compound; symmetry; system; theory; remark; result
2H-MoTe2; P63/mmc; Sb on Mo's site; DD-RSH-CAM; this method missed its lab check; "transition level above valence band (+1/0) 0.23 eV; transition level below conduction band (+1/0) 0.91 eV; transition level above valence band (0/-1) 0.49 eV; transition level below conduction band (0/-1) 0.65 eV"
Nb on W's site in free-standing monolayer WSe2 (2H) under 4% biaxial tension; -; -; rev-vdW-DF2; such values missed their lab check; "transition level above valence band (+1/0) -0.26 eV; transition level below conduction band (+1/0) 1.35 eV; transition level relative to the vacuum level (+1/0) -5.68 eV; transition level above valence band (0/-1) 0.44 eV; transition level below conduction band (0/-1) 0.65 eV; transition level relative to the vacuum level (0/-1) -4.98 eV"
zinc-blende indium phosphide; -; V_P, overall spin moment 0 μB when the defect charge is +1, 1 μB when it is 0; r²SCAN; "one charge is never the lowest (negative U); this method missed its lab check"; "transition level above valence band (+1/0) 0.87 eV; transition level below conduction band (+1/0) 0.16 eV"
monoclinic ZrO2; P21/c; Pd on Zr's site; G0W0@r2SCAN + r2SCAN relaxation energies; "less sure for a partly filled d or f shell; an unsure finite-size correction; the host's gap may be too narrow; not converged with the cell's size; not checked against measurements"; transition level above valence band (-3/-4) 4.76 eV
diamond cubic silicon; #227; (As_Si + Zn_Si) complex, most favourable atomic arrangement for each defect charge; HSE; the spin is unsure; "transition level above valence band (+1/0) 0.02 eV; pressure coefficient of the transition level's height above the valence band (+1/0) -6 meV/GPa; pressure coefficient of the transition level's depth below the conduction band (+1/0) -12 meV/GPa"
4H-silicon carbide; -; Ta_i, overall spin moment 0 μB when the defect charge is +3, 1 μB when it is +2; HISS; this method missed its lab check; "transition level above valence band (+3/+2) 1.39 eV; transition level below conduction band (+3/+2) 2.29 eV"
α-TeO2; P41212; S on O's site; G0W0@r2SCAN + r2SCAN relaxation energies; "the host's gap may be too narrow; the carriers probably lie mostly on the host's atoms; not converged with the cell's size; not checked against measurements"; transition level above valence band (0/-2) 3.55 eV
cubic Sc2O3; Ia-3; vacancy of O next to a vacancy of O, in its lowest form at each charge; DD-r2SCAN; not checked against measurements; "transition level above valence band (0/-1) 5.83 eV; pressure coefficient of the transition level's height above the valence band (0/-1) 9 meV/GPa; pressure coefficient of the transition level's depth below the conduction band (0/-1) -1 meV/GPa"
bixbyite In2O3; Ia-3; Mn on In's site, on the 24d site with 6 O neighbours at a mean 2.19 Å; DD-RSH-CAM; "less sure for a partly filled d or f shell; the carriers may be the host's own; a charge may not be stable; the host's gap may be too wide; this method missed its lab check"; "transition level above valence band (+4/+2) 1.04 eV; transition level below conduction band (+4/+2) 2.63 eV; transition level above valence band (+2/+1) 1.17 eV; transition level below conduction band (+2/+1) 2.50 eV"
tetragonal magnesium fluoride; -; P_F; r2SCAN with HSE06 band edges; the host's gap may be too narrow; "transition level above valence band (+1/0) 4.99 eV; transition level below conduction band (+1/0) 4.48 eV; transition level above valence band (0/-1) 6.68 eV; transition level below conduction band (0/-1) 2.78 eV; transition level above valence band (-1/-2) 7.85 eV; transition level below conduction band (-1/-2) 1.62 eV"
m-hafnium oxide; -; (Nb_Hf + V_O) complex, 4-coordinate O site, mean O–Hf bond length 2.20 Å, spin-only moments 1 μB (charge -2) and 2 μB (charge -3), charge -3 in a higher-lying local minimum; HSE; one charge would lose its carrier to a band; "transition level above valence band (-2/-3) 5.73 eV; transition level below conduction band (-2/-3) -0.01 eV"
wurtzite AlN; P63mc; Hg on Al's site, in its lowest form at each charge; HSE; not checked against measurements; "transition level above valence band (0/-1) 1.23 eV; pressure coefficient of the transition level's height above the valence band (0/-1) 4 meV/GPa; pressure coefficient of the transition level's depth below the conduction band (0/-1) 40 meV/GPa"
C adatom on a freestanding InSe monolayer; -; -; dielectric-dependent range-separated hybrid r2SCAN; "the defect holds the carrier little better than the perfect sheet does; the same atoms are lower as another defect; such values missed their lab check"; "transition level above valence band (+2/+1) -0.25 eV; transition level below conduction band (+2/+1) 3.43 eV; transition level relative to the vacuum level (+2/+1) -7.20 eV"
β-Si3N4; P63/m; Ir on Si's site, in its lowest form at each charge; DD-r2SCAN; "the spin is unsure; not checked against measurements"; "transition level above valence band (0/-1) 3.25 eV; pressure coefficient of the transition level's height above the valence band (0/-1) 16 meV/GPa; pressure coefficient of the transition level's depth below the conduction band (0/-1) -2 meV/GPa"
cristobalite-like GeSe2; I-42d; Si on Se's site; DD-RSH-CAM; -; "transition level above valence band (+2/0) 0.80 eV; transition level below conduction band (+2/0) 2.07 eV; transition level above valence band (0/-2) 1.79 eV; transition level below conduction band (0/-2) 1.08 eV"
Li interstitial inside the layer of free-standing monolayer 2H-MoSe2; -; -; HSE; "the same atoms are lower as another defect; such values missed their lab check"; "transition level above valence band (0/-1) 1.56 eV; transition level below conduction band (0/-1) 0.42 eV; transition level relative to the vacuum level (0/-1) -4.17 eV"